Calculated properties

HfZrSbAs (P6_3mc), Ta(Zr), substituted fraction x = 1/8 by r2SCAN -> lattice parameter along the a axis 3.916 Å, unit-cell parameter c 13.16 Å, mean dopant-site bond length (CN = 6) 2.772 Å, change in cell volume per atom -0.850 %
quadruple perovskite YMn3Al4O12, Ge(Mn), substituted fraction x = 1/6 by r²SCAN+rVV10 (remark: not the ground state) -> total magnetic moment per cell 21 μ_B, max. atomic spin moment m_s 4.490 μ_B
TeAsCl (P6_3mc), ultrathin sheet, number of layers: 5 by LDA -> theoretical energy gap 0.00 eV
Na2CuF4 (P2_1/c), (010) facet, 4.6 Å thick film by PBEsol -> surface energy γ 0.33 J/m2
Cu4ZnAl (C2/m), (010) facet, 7.0 Å thick film by PBEsol -> electron work function 4.47 eV
NiPS (Pca2_1) by BEEF-vdW -> theoretical energy gap 0.00 eV
Ba4LaO5 (I4), (100) facet, 8.5 Å thick film by r2SCAN -> avg. NN distance r_NN 2.425 Å, film thickness (nucleus to nucleus) 8.326 Å, smallest interatomic separation 2.248 Å
Mn2Cr3AlS8 (R-3m), neutral Mn-on-Cr antisite, 28-atom cell by r2SCAN -> average outward displacement of the defect's nearest neighbors 0.030 Å, maximum change in position of a host atom 0.076 Å
IrPS3Se (C2/m), ultrathin sheet, 1L by HSE06+D3 -> VBM depth below vacuum 6.41 eV
LiRaFeF6 (P312), Ra(i)^{×}, periodic cell with 27 atoms by PBEsol -> total magnetic moment per cell 13 μ_B, max. atomic spin moment m_s 3.681 μ_B
AlSnS2 (I4/mcm), (100) surface, 7.8 Å film by r2SCAN -> surface energy γ 0.12 J/m2
Pd5Au2Cu (I4/mmm), v(Cu)^{×}, 32-atom supercell, elemental reference states by HSE06 (remark: doubtful: it includes the strain energy of another functional's geometry) -> formation enthalpy 1.36 eV
Sb5Se5S2 (C2/m), (100) surface, 19.7 Å film by HSEsol -> DOS within ~0.2 eV of E_F 0.268 states/eV per atom
Hf2ZrCo4Si4 (Immm) by r2SCAN -> Zr–neighbour distance averaged over the 6 closest atoms 2.717 Å
VPt8 (I4/mmm), (110) surface, 11.7 Å film by PBEsol -> DOS within ~0.2 eV of E_F 1.075 states/eV per atom
NiAu2In (P4/mmm), neutral Ni-on-In antisite, 32-atom cell by HSE06 -> DOS within ~0.4 eV of E_F 0.347 states/eV per atom